First-principles data

r2SCAN+rVV10 predicts that the reaction P-O + H2O → P-OH + H-O of one molecule with one P-O bond in amorphous phosphosilicate with a 1:8 phosphorus-to-silicon atom ratio (represented by Si₃₂P₄O₇₄) (at one 1.58 Å bond picked for a low transition state and for a low product, with the attacked P bonded to 4 O, and the leaving O to 1 P and 1 Si at an angle of 147° to the bond, with the molecule beside it, before it reacts) (remark: the glass is a bond-switching model) has a QTAIM charge of the attacked P center of 3.78 e, a Bader charge on the leaving O atom of -1.60 e, a q_Bader(O of the molecule) of -1.29 e and a Bader charge of the transferred hydrogen of 0.66 e.